L11 NiCu [R$\bar{3}$m], neutral $\mathrm{H_{i}}$, simulation box of 32 atoms by PBEsol => largest on-site spin moment 0.005 μB
SnPbZrTiO$_6$ [R3m] by PBEsol => Debye temperature from elastic wave velocities 346.1 K
In6SbAs2P3 [P31m] by WC => V/N 28.1 Å³ per atom
GaSb, neutral $\mathrm{Ga_{Sb}}$, simulation box of 32 atoms by PBEsol+D3(BJ) => calculated gap between the highest occupied and lowest unoccupied levels 0.000 eV
corundum-type Ga$_2$O$_3$ (0001) surface, thickness t = 13.4 Å by PBE => ionization potential 6.98 eV
MnB$_2$ [P6/mmm] by PBE (remark: not the ground state) => magnetic moment 0.60 Bohr magnetons per atom; vs experimental value: saturation moment per atom = 0.0833 μB (AlB2 type, bulk magnetic measurements)
HfOTe [P3m1], N substituting for O, 25% N by r2SCAN => electronic density of states near the Fermi level (within about 0.4 eV) 0.129 states/eV per atom
ordered Hf$_{0.5}$Zr$_{0.5}$S$_{1.5}$Se$_{0.5}$ [P3m1], $\mathrm{As_{Se}}$ (next to 3 Hf), 1 of 6 replaced by PBE+D3(BJ) => substitution energy E$_{sub}$ 2.25 eV
Mo$_6$C$_5$ [C2/m] by r2SCAN+SOC (remark: doubtful: it includes the strain energy of another functional's geometry) => formation energy per atom 0.00 eV per atom
LaFeSi [P4/nmm], (100) surface, 4.0 Å film by PBEsol => surface formation energy 1.42 J/m^2
alpha-PbO$_2$ (100) surface, thickness t = 5.1 Å by PBEsol => surface formation energy 1.08 J/m^2
ordered In$_{0.6}$Ga$_{0.4}$P$_{0.6}$As$_{0.4}$ [Imm2] by PBEsol => G$_{VRH}$ 35.07 GPa, Young's modulus E in the Hill approximation 89.67 GPa
NiNb$_2$S$_5$ [Cmcm] by PBE+D3(BJ) => calculated band gap 0.00 eV
Bi2S3, sheet by PBE+D3(BJ) => calculated band gap 1.38 eV
Ru3HgB [Pm-3m] by PBE => mass per unit volume 12.00 g/cm³, mean NN distance 2.244 angstrom, mean nearest-neighbour (NN) distance of boron for a coordination number of 6 2.073 angstrom
SrPbNb$_2$O$_6$ [Fm$\bar{3}$m], $\mathrm{Tl_{Pb}}$, 1 of 4 replaced by PBEsol => electronic density of states near the Fermi level (within about 0.4 eV) 0.282 states/eV per atom
CdZn$_2$S$_2$Se (100) surface [I$\bar{4}$m2], thickness t = 5.9 Å by PBEsol+D3(BJ) => calculated lowest direct band-gap energy E$_{dir}$ 1.795 eV
LiCuHgI4 [P222] by PET-OMat-S (machine-learned potential) => formation energy per atom -0.64 eV per atom
TiTa$_2$Si$_6$ [C222] by MACE-MPA-0 (machine-learned potential) (remark: without LO-TO splitting) => ω$_{max}$(Γ) 409 cm^-1
Sr2HfZrO6 [I4/m] by MACE-MPA-0+D3(BJ) (machine-learned potential) => V/N 13.9 Å³ per atom
ordered AlP$_{0.75}$As$_{0.25}$ (010) surface [Cm], thickness t = 7.8 Å by rev-vdW-DF2 => E$_{vac}$ − E$_{CBM}$ 4.52 eV
Ge2SSe [P21/m] by LDA => V/N 20.1 Å³ per atom
TiNb2Al9 [C2/m], neutral C interstitial, 36-atom cell, from the pure elements by PBE => formation energy 0.89 eV
ordered SrZr$_{0.5}$Ti$_{0.5}$O$_3$ [Fm$\bar{3}$m] by PBEsol => formation energy per atom -3.31 eV per atom
rock-salt ZrN (110) surface, thickness t = 4.9 Å by PBEsol => electronic density of states near the Fermi level (within about 0.2 eV) 0.615 states/eV per atom
WSnS4 [Imma] by r2SCAN => electronic density of states near the Fermi level (within about 0.4 eV) 0.357 states/eV per atom
C15 CaAl$_2$ [Fd$\bar{3}$m], neutral $\mathrm{Vac_{Ca}}$, simulation box of 24 atoms by PBEsol => electronic density of states near the Fermi level (within about 0.4 eV) 0.542 states/eV per atom
PdTe2 [P-3m1] by PBE => electronic density of states near the Fermi level (within about 0.2 eV) 0.465 states/eV per atom, Fermi velocity averaged over the Fermi surface 7.070 10⁵ m/s
orthorhombic ZnSiN$_2$ (010) surface [Pna2$_1$], thickness t = 15.8 Å by PBE => calculated lowest direct band-gap energy E$_{dir}$ 2.723 eV
MoRuAl$_4$ (100) surface [Cmmm], thickness t = 4.5 Å by r2SCAN+rVV10 => electronic density of states near the Fermi level (within about 0.2 eV) 0.806 states/eV per atom
SnPtSSe$_3$ [Pm], neutral $\mathrm{Vac_{S}}$ (next to 2 Pt and 1 Sn), simulation box of 24 atoms by rev-vdW-DF2 => mean outward relaxation of the nearest neighbours around the defect 0.086 angstrom, largest displacement of a host atom 0.246 angstrom
Ge4SSe3 [Pmc21] by rev-vdW-DF2 => formation energy per atom -0.28 eV per atom